Calculated properties

crystal	system	functional	remark	isotropic ⁶⁷Zn hyperfine coupling a [MHz]	axial ⁶⁷Zn hyperfine coupling b (A∥ = a + 2b) [MHz]
wurtzite ZnO	pair made of a zinc-site vacancy and substitutional indium on the zinc site, charge 0, spin 1/2, about C1 symmetry, nucleus: Zn with 4 O at 1.92 to 2.01 Å, 2.01 Å from the atom with the most spin	DD-PBE0 on HSE06 geometries	the isotropic part lacks core polarization	-17.4	2.25